Computed values

- monoclinic HfO2 [P21/c], interstitial Hf, net spin 0 μB at charge 0 and 1 μB at charge -1: DD-r2SCAN total mass-weighted distortion ΔQ (0/-1) 5.78 amu^½ Å, largest single-atom relaxation between charge states 0 and -1 0.35 Å
- cubic GaAs, Ni in an interstitial position (Ni_i), net magnetization 1 μB (q = +1), 0 μB (q = 0), metastable geometry for q = 0: r2SCAN meta-GGA (remark: one charge would lose its carrier to a band) total mass-weighted distortion ΔQ (+1/0) 10.99 amu^½ Å, largest single-atom relaxation between charge states +1 and 0 1.38 Å